bare Ni(111) substrate, ordered monolayer of the phosphonic acid C7H9O3P (R-PO(OH)2 → RPO3H* + ½ H2, R = benzyl), 3.21 molecules per square nanometre, with 1 in the computational cell
functional: r2SCAN+rVV10 on rev-vdW-DF2 geometries
remark: this kind of calculation missed its lab check; such changes were mostly too negative
change in work function on coating: -1.50 eV

amorphous SiO2 with 4.1 OH per nm², band of the N-C stretch of CH2 bonded to C and N (mixed with the C-C stretch of CH3 bonded to C; 2 modes per cell) at the reacting site after the step O-H* + Hf(NEtMe)4 → O-Hf(NEtMe)3* + HNEtMe, 1.5 nm² cell
functional: rev-vdW-DF2
remark: not checked against measurements; one small patch, and a learned potential made the glass; the product may have lower forms
infrared intensity (per cell, field normal to the surface): 11 km/mol

amorphous In-Zn-O with In:Zn = 1:3, O atom (bonded to 1 In and 3 Zn; 2.93 Å from the defect) at an O vacancy holding two H (charge +2; as one H on metal and a hydroxyl; the missing O was bonded to 4 Zn; nearest metals Zn at 1.9 Å, Zn at 1.9 Å, Zn at 2.1 Å, Zn at 3.2 Å and Zn at 3.4 Å)
functional: LAK on r2SCAN geometries
remark: such values missed their lab check; a learned potential made the glass; the sign means little, as η is near 1
quadrupole coupling C_Q of ¹⁷O: 2.09 MHz

Pca2₁ ZrO$_2$ with Mg on 6.25% and Nb on 12.5% of the cation sites, fully relaxed (zero stress), one Zr$_{26}$Nb$_4$Mg$_2$O$_{64}$ SQS realization, single ferroelectric domain, Voigt axes 1 ∥ long lattice vector and 3 ∥ P counted from fluorite
functional: r2SCAN+rVV10
remark: not checked against measurements
elastic constant C44: 80 GPa
elastic constant C55: 78 GPa
elastic constant C66: 115 GPa

As vacancy with extra O near the As-terminated In$_{0.5}$Ga$_{0.5}$As(001)/Al$_2$O$_3$ interface, 1.1 Å inside the In$_{0.5}$Ga$_{0.5}$As from interface 1, where its top As-terminated (001) surface meets Al$_2$O$_3$
functional: HISS
remark: one site in one model; includes a wider rearrangement of the stack; not checked against measurements
binding energy (positive if bound) relative to a free O atom (charge -1 before and after): 7.87 eV
binding energy (positive if bound) relative to a free O atom (Fermi level at mid-gap of In0.5Ga0.5As): 6.24 eV
binding energy (positive if bound) relative to a free O atom (Fermi level at the CBM of In0.5Ga0.5As): 7.08 eV

In$_2$O$_3$ with an amorphous structure, reaction In-O + HCl → In-Cl + H-O of one molecule with one In-O bond, one typical reaction site, bond length 2.24 Å, first shell of the attacked In: 6 O, of the leaving O: 4 In at 90°, 110° and 167° to the bond
functional: rev-vdW-DF2 on r2SCAN+rVV10 geometries
remark: the same calculation in r2SCAN+rVV10 missed its lab check on reaction energies; a learned potential made the glass; other bonds change too; the search is unsure in glasses with a metal; the molecule falls apart with no barrier; includes a lasting rearrangement of the glass
reaction energy (from the free gas and the empty glass, negative if favourable): 1.86 eV

4L GaSe (AbbA/CaaC/AbbA/BccB), stacking written from the bottom layer up, anion sites capitalized
functional: optB86b-vdW
remark: not checked against measurements
lattice constant (fixed at the lone layer's): 3.773 Å
electrostatic potential step (vacuum above minus below): -23.5 mV
out-of-plane 2D polarization (positive upward): -0.208 pC/m

homogeneous gas reaction in which RhF$_6$ and BCl$_3$ swap ligands to yield RhClF$_5$ and BCl$_2$F
functional: CCSD(T)//ωB97X-D3(BJ)
remark: not checked against measurements
reaction enthalpy at 298 K: -104.1 kJ/mol

the gas-phase oxidative addition Ru(C6H6) + HBr → RuH(C6H6)Br
functional: r2SCAN-D4//ωB97X-D3(BJ) (ωB97X-V for some structures)
remark: the same calculation in ωB97M-V missed its lab check on transition metals' reaction enthalpies
reaction enthalpy at 298 K: -271.8 kJ/mol

buckled-dimer Si$_{0.5}$Ge$_{0.5}$(100)p(2×2) surface without adsorbates, C atom (bonded to 2 C and N) of intact adsorbed aniline, 0.82 nm⁻² coverage
functional: r2SCAN ΔSCF on r2SCAN+rVV10 geometries
remark: not checked against measurements; one random arrangement of the alloy
initial-state part of the C 1s shift (relative to C bonded to N and 2 C in gaseous aniline): 1.73 eV

Pd at an Ru site in a-Ru$_{80}$P$_{20}$, avg. over sites
functional: r²SCAN
remark: this method missed its lab check; a learned potential made the glass; sites were chosen for an easy hop of the host's atom
activation energy of the vacancy hop relative to Ru's own (barrier difference less binding): -0.45 eV

5-atom titanium nucleus on the surface of monolayer MoSe$_2$, lowest-energy structure found, unreacted with the surface
functional: PBEsol
remark: the same calculation in r2SCAN+rVV10 missed its lab check; rests on an intact structure that is metastable against reacting with the surface
binding energy per atom against isolated adatoms (positive if bound): 1.47 eV
energy to detach one atom as an isolated adatom: 1.77 eV
energy per atom relative to the bulk metal: 1.85 eV
binding energy per atom against free atoms (positive if bound): 3.97 eV
energy to split into adsorbed clusters of 3 and 2 atoms: 1.51 eV

glassy InGaZnO$_4$, O atom (bonded to 2 In and 1 Ga; 3.11 Å from the defect) at an O vacancy with one H 2.3 Å away (charge +1; as H on metal; the missing O was bonded to 1 In, 1 Ga and 2 Zn; the metals nearest to the vacant site are Ga at 2.0 Å, Zn at 2.2 Å, Zn at 2.4 Å, In at 3.0 Å and Ga at 3.1 Å)
functional: r²SCAN
remark: such values missed their lab check; a learned potential made the glass
quadrupole coupling C_Q of ¹⁷O: 4.03 MHz
field-gradient asymmetry η: 0.29

AuAl2 [Fm-3m], Co migration by the vacancy mechanism, on Al's site, paired with a vacancy of Al
functional: RPBE on r2SCAN geometries
remark: the same calculation in r2SCAN missed its lab check
activation energy of diffusion at a fixed vacancy concentration: 0.58 eV

bare Mo(110), surface Mo atom (bonded to 10 Mo, and to 2 C and O of the adsorbate; 0.1 Å above the adsorbate-free surface's top heavy atom) beside intact adsorbed 2,2,6,6-tetramethyl-3,5-heptanedione (enol), coverage 0.65 per nm²
functional: r2SCAN+rVV10
shortest bond length Mo-Mo: 2.69 Å
longest bond length Mo-Mo: 3.21 Å
shortest bond length Mo-C (to the adsorbate): 2.18 Å
longest bond length Mo-C (to the adsorbate): 2.48 Å
bond length Mo-O (to the adsorbate): 2.56 Å

TiSi$_2$ [Fddd, no. 70], self-supporting film (orientation (010), thickness 1.24 nm), shortest axis: a, longest axis: c, atomic layers: 18, termination: Si on both faces (cut 0.72 Å above the next Ti layer), top-face adsorbate: ordered Cl, coverage: 4.9 atoms/nm², temperature: 300 K, transport direction: [100]
functional: r²SCAN
remark: not checked against measurements
ballistic conductance per width: 7.19 G₀/nm
ballistic conductance per cross-sectional area: 0.451 ×10¹⁵ S/m²
ratio to the bulk's ballistic conductance per area: 0.674
ratio to the bulk's conductivity (at the same constant relaxation time): 0.463
ratio to the clean film's ballistic conductance (along the same crystal direction): 0.779

amorphous Ga-Zn oxide (Ga:Zn = 2:1), Zn atom (with a share of the trapped electrons; neighbours O at 2.05, 2.05 and 2.09 Å; nearest metal Ga at 2.54 Å; 2.11 Å from the defect) at an O vacancy holding one H (charge -1; as H on metal; the missing O was bonded to 2 Ga and 2 Zn; nearest metals Ga at 1.8 Å, Zn at 2.1 Å, Zn at 2.1 Å, Ga at 2.4 Å and Ga at 3.3 Å)
functional: r²SCAN
remark: not checked against measurements; a learned potential made the glass; metals trap two of the electrons; includes a lasting rearrangement of the glass; without the cell's charged background, about 0.2 eV higher per unit of positive charge; with the core hole its sign may differ
initial-state Zn 1s binding-energy shift (relative to its element's mean in the defect-free film): 0.68 eV
initial-state Zn 1s binding-energy shift (relative to the same atom without the defect): 1.11 eV

bare bixbyite Sc2O3(111), reaction Sc* + H(Me2amd)(g) → Sc(Me2amd)* + H* (on O) (Me2amd = N,N'-dimethylacetamidinate) at a top Sc atom (originally bonded to 5 O), 1.67 nm² cell
functional: ωB97M-V//r2SCAN+rVV10
remark: not checked against measurements; a state may be metastable
reaction energy of the ligand's uptake: -1.89 eV

baddeleyite-type HfO$_2$, nitrogen–barium complex (N$_{\mathrm{O}}$–Ba$_{\mathrm{Hf}}$), lowest formation energy configuration for each q
functional: HSE06
remark: not checked against measurements
change in formation energy at a hydrostatic volume change of -1.5% (charge -1, Fermi level at the valence band top): 371 meV
change in formation energy at a hydrostatic volume change of +1.5% (charge -1, Fermi level at the valence band top): -384 meV
change in formation energy at -2% biaxial strain in the (001) plane (charge -1, Fermi level at the valence band top): 703 meV
change in formation energy at +2% biaxial strain in the (001) plane (charge -1, Fermi level at the valence band top): -673 meV
change in formation energy at -1% strain under uniaxial stress along [100] (charge -1, Fermi level at the valence band top): 87 meV
change in formation energy at +1% strain under uniaxial stress along [100] (charge -1, Fermi level at the valence band top): -106 meV

otherwise unpassivated Ge(001)-(2×1), reaction SnH2* → SnH* + H* (decomposition of an adsorbed fragment; the group's H moves to a surface Ge atom that is two bonds from its site) bridging the two atoms of one dimer (Ge and Ge), surface cell area 2.56 nm²
functional: rev-vdW-DF2//r2SCAN+rVV10
remark: not checked against measurements
reaction energy: -1.04 eV

pristine (010) facet of Pnma NiSi (smallest lattice constant b), N atom (bonded to 2 C and Zr; one of 2 alike) of intact adsorbed Zr(NEtMe)4, 0.44 nm⁻² coverage
functional: r2SCAN on r2SCAN+rVV10 geometries
remark: the thin slab distorts; the surface is metastable, as it has a lower form; partly dissociated, with a bond stretched by over 18%
Bader charge of N (ground state): -1.24 e
Bader charge of N (with the core hole, counting its charge): -1.19 e
adsorbate's gain of Bader electrons with the core hole (which overstates the charge transfer): 0.58

4H-SiC, oxygen–scandium complex (O$_{\mathrm{i}}$–Sc$_{\mathrm{Si}}$), 4H polytype, charge +1, spin 1, on the quasi-cubic site of Si, about C1 symmetry, nucleus: Sc with 1 O at 2.03 Å and 5 C at 2.08 to 2.63 Å, part of the defect, 2.48 Å from the atom with the most spin
functional: HSE06
remark: transition-metal guests' couplings missed their lab check; the ground state is unsure; the orbital term is left out, and may be large
principal ⁴⁵Sc hyperfine value (smallest in size): 22.1 MHz
principal ⁴⁵Sc hyperfine value (middle in size): -22.3 MHz
principal ⁴⁵Sc hyperfine value (largest in size): -28.9 MHz
core-polarization part of the isotropic ⁴⁵Sc hyperfine coupling: -11.8 MHz

IrO$_2$ [P4$_2$/mnm, no. 136], osmium diffusion by exchange with a vacancy, substitutional on the Ir site, paired with an Ir vacancy, chemical potentials limited by the elemental phases or spontaneous vacancy formation, competing compounds neglected
functional: PBEsol on r2SCAN geometries
remark: the same calculation in r2SCAN missed its lab check; diffusion in real samples may be far faster
activation energy of diffusion with equilibrium vacancies (Ir-rich): 7.64 eV
activation energy of diffusion with equilibrium vacancies (O-rich): 4.98 eV

diamond cubic Si [Fd-3m], Pt on Si's site next to Sn on Si's site, in its lowest form at each charge
functional: DD-r2SCAN
lowest principal value of the elastic dipole (positive if it expands the crystal) (charge +1, Fermi level at the valence band top): 2.8 eV
middle principal value of the elastic dipole (positive if it expands the crystal) (charge +1, Fermi level at the valence band top): 4.1 eV
highest principal value of the elastic dipole (positive if it expands the crystal) (charge +1, Fermi level at the valence band top): 12.3 eV

α-Al2O3 [R-3c], Ga on Al's site next to Y on Al's site, charge +1, spin 1/2, about C1 symmetry, nucleus: Y with 8 O at 2.07 to 3.07 Å, part of the defect, 4.24 Å from the atom with the most spin
functional: PBEsol on HSE06 geometries
remark: the isotropic part lacks core polarization
isotropic ⁸⁹Y hyperfine coupling a: -2.67 MHz
axial ⁸⁹Y hyperfine coupling b (A∥ = a + 2b): -3.38 MHz

bare Ir(111), band of the symmetric C-H stretch of CH3 bonded to Si (3 modes per cell) at the reacting site before the step SiMe3* → SiMe2* + Me* (earlier: SiMe3(NMe2) dissociates at its bond to NMe2), 1.0 nm² cell
functional: r2SCAN+rVV10
remark: such values missed their lab check in r2SCAN+rVV10
harmonic wavenumber of the band's lowest mode: 2975 cm-1
harmonic wavenumber of the band's highest mode: 2988 cm-1

HfB$_2$ [P6/mmm, no. 191], tungsten diffusion by exchange with a vacancy, substitutional on the Hf site, paired with V_Hf
functional: r²SCAN
Bader charge of W (at the transition state): 0.88 e
magnetic moment of W (at the transition state): 0.62 μB
relaxation volume (at the transition state): 1.7 Å³
shortest W-B distance (at the transition state): 2.14 Å
shortest W-Hf distance (at the transition state): 2.73 Å

Br-doped wurtzite CdS (P6₃mc) with Br on 2.78% of the S sites (5.5×10²⁰ cm⁻³), periodic impurity array (q = 0), undoped r2SCAN+rVV10 latt. params., w/o SOC
functional: HSE06 on r2SCAN geometries
remark: not checked against measurements
dopant scattering potential for electrons (rms matrix element times cell volume, between states 0.47 Å⁻¹ apart and 0.85 eV from the band edge): 55 eV Å³

TaC [Fm$\bar{3}$m, no. 225], Fe solute, element-rich limits at μ$_i$ = μ$_i$(pure element) or where a vacancy formation energy reaches zero, other compounds neglected
functional: RPBE on r2SCAN geometries
remark: the same calculation in r2SCAN missed its lab check
equilibrium activation energy of diffusion by Ta vacancies, from its most stable site (Ta-rich): 6.69 eV
equilibrium activation energy of diffusion by C vacancies, from its most stable site (Ta-rich): 3.59 eV
equilibrium activation energy of diffusion by Ta vacancies, from its most stable site (C-rich): 6.27 eV
equilibrium activation energy of diffusion by C vacancies, from its most stable site (C-rich): 4.83 eV

tetragonal SrTiO3 [I4/mcm], Ni on Ti's site, charge -2, spin 1, about C4h symmetry, nucleus: Ni with 6 O at 2.04 Å, part of the defect and with the most spin
functional: DD-PBE0 on HSE06 geometries
remark: transition-metal guests' couplings missed their lab check; some of the distortion may be the host's own; the orbital term is left out, and may be large
axial ⁶¹Ni hyperfine coupling b (A∥ = a + 2b): -0.03 MHz

gas-phase dissociation Rh(iPr-amd)(C2H4)⁻ → Rh(C2H4)⁻ + iPr-amd, iPr-amd: N,N'-diisopropylacetamidinato
functional: ωB97M-V//ωB97X-D3(BJ)
remark: not checked against measurements; spin-contaminated
dissociation energy at 0 K: 3.75 eV

reaction Si$_2$Cl$_6$* → SiCl$_2$SiCl$_3$* + Cl* on Ni-terminated δ-Ni$_2$Si(100) (axes b < a < c) precovered with 1.9 CH$_2$CHCH$_2$ per nm², 1.05 nm² surface supercell
functional: harmonic transition-state theory on rev-vdW-DF2
remark: this method missed its lab check on clean surfaces' barriers; the saddle is mainly another motion than the bond's breaking; may be too fast, as any rise to the separated fragments isn't counted
log10 of the forward rate constant in s⁻¹ (200 °C): 9.6
log10 of the forward rate constant in s⁻¹ (300 °C): 10.1
log10 of the forward rate constant in s⁻¹ (400 °C): 10.4